Computed values

Within HSE06 hybrid DFT, Li4CuBr5 in R3m is found to have a volume of 24.7 Å³ per atom.